MnAlGe (Amm2); r²SCAN; electronic DOS at the Fermi energy 0.26 per eV per atom
LaAgAl2 (Cmcm); r²SCAN; principal EFG component Vzz at the La site 4.25 ×10²¹ V/m²; asymmetry parameter η of the La EFG tensor 0.25; magnitude of the La quadrupole coupling constant 21.2 MHz; maximum lanthanum nuclear quadrupole resonance (NQR) frequency 4.51 MHz; principal EFG component Vzz at the Ag site -1.37 ×10²¹ V/m²; asymmetry parameter η of the Ag EFG tensor 0.51
brownmillerite Sr2MnGaO5; r2SCAN+U; valence-band separation Ev1 − Ev2 within the VBM spin channel 0.29 eV
AcNiGa2 (Cmmm); r²SCAN; real part ε1 of the complex permittivity for 633 nm light -1.8; Im(ε) at 633 nm 16
TlRu2O8 (C2/m); r²SCAN; average Bader volume of Tl 26.3 Å3; average Bader volume of Ru 11.3 Å3; average Bader volume of O 16.7 Å3
K3SrCd2Cl9 (P-3m1); r2SCAN+rVV10; average Bader volume of K 24.2 Å3; average Bader volume of Sr 18.1 Å3; average Bader volume of Cd 15.2 Å3; average Bader volume of Cl 34.5 Å3
Y2RhGe2 (C2/m); r²SCAN; imaginary dielectric function ε2 (interband only) at 0.5 eV 39; imaginary dielectric function ε2 (interband only) at 0.75 eV 31; imaginary dielectric function ε2 (interband only) at 1 eV 26; imaginary dielectric function ε2 (interband only) at 1.25 eV 20; imaginary dielectric function ε2 (interband only) at 1.5 eV 17; imaginary dielectric function ε2 (interband only) at 2 eV 15
Ce2TaMoN6 (P21/c); r²SCAN; imaginary dielectric function ε2 (interband only) at 3 eV 11; imaginary dielectric function ε2 (interband only) at 5 eV 8.4
PrBiO2Cl2 (P4mm); r²SCAN; electron DOS mass mde 0.34 mₑ; effective density of states for electrons at T = 300 K 5e+18 cm⁻³; CB1–CB2 separation 2.20 eV; effective mass of holes 1.8 mₑ; hole density-of-states effective mass 6.0 mₑ; effective density of states in the valence band at 300 K 3.7e+20 cm⁻³
Cs2PbCo3F12 (P-1); r2SCAN+U; magnetization M 0.17 μ_B/atom
Hf2Pt9Sn (P4/mmm); r²SCAN; ratio of absorption cross-section to particle volume for a small sphere suspended in water at wavelengths of 400 to 700 nm 7.8 μm²/μm³; ratio of absorption cross-section to particle volume for a small sphere suspended in water at wavelengths of 700 to 1350 nm 2.1 μm²/μm³
Sc2AuGa (P4/mmm); r²SCAN; ρλ along the worst axis 15.6 ×10⁻¹⁶ Ω m²
Cu12Al3Si (P4/mmm); r²SCAN; bare Drude plasma energy 7.77 eV; lowest unscreened intraband plasma energy over electric-field directions 7.39 eV; energy of the lowest-lying plasmon 18.01 eV; negative of the ratio of the real to the imaginary part of the permittivity at 633 nm 1.4; solar-weighted absorptance of an optically thick sample 24 %; visible light transmittance of a 10 nm film 44 %
Ho2ReB6 (Pbam); r²SCAN; V/N 10.7 Å3/atom
Ni6Ge2As (P-62m); r²SCAN; formation energy -0.25 eV/atom
SrMgRh4 (F-43m); r²SCAN; plasma frequency ωp 4.79 eV; root mean square (RMS) electron velocity on the Fermi surface 3.69 ×10⁵ m/s; figure of merit ρ0λ 9.18 ×10⁻¹⁶ Ω m²
NaBaPdH3 (P63/mmc); r2SCAN shifted to the HSE06 gap; refractive index perpendicular to the c axis at 589 nm 2.40; nc(589 nm) 2.69
Ca3AgZn (P21/m); r²SCAN; principal EFG component Vzz at the Ag site -2.77 ×10²¹ V/m²; asymmetry parameter η of the Ag EFG tensor 0.58; principal EFG component Vzz at the Zn site -2.17 ×10²¹ V/m²; asymmetry parameter η of the Zn EFG tensor 0.16; magnitude of the Zn quadrupole coupling constant 6.41 MHz; maximum zinc nuclear quadrupole resonance (NQR) frequency 1.91 MHz
RhPtAs (F-43m); r²SCAN; real part ε1 of the complex permittivity for 633 nm light -1.9; Im(ε) at 633 nm 23
Y2BiSe (R-3m); r2SCAN+rVV10; plasma frequency ωp 3.93 eV; root mean square (RMS) electron velocity on the Fermi surface 6.19 ×10⁵ m/s; figure of merit ρ0λ 20.5 ×10⁻¹⁶ Ω m²; lowest Drude plasma frequency 3.65 eV; max. plasma freq. 4.06 eV; ρλ product along the best axis 19.4 ×10⁻¹⁶ Ω m²
Au2InSn2 (P2_1/m); r²SCAN; C11 112 GPa; C12 55.9 GPa; C13 56.6 GPa; C22 63.5 GPa; C23 61.3 GPa; C33 77.9 GPa
CdZnNi2F8 (Cmmm); r2SCAN+U shifted to the HSE06 gap; index of refraction for a-polarized light (589 nm) 1.54; refractive index nb at 589 nm 1.54; nc(589 nm) 1.57
Nb2CuAl3 (P6_3/mmc); r²SCAN; formation energy -0.48 eV/atom
Ti2Ta4W3 (P-3m1); r²SCAN; imaginary dielectric function ε2 (interband only) at 3 eV 17; imaginary dielectric function ε2 (interband only) at 5 eV 18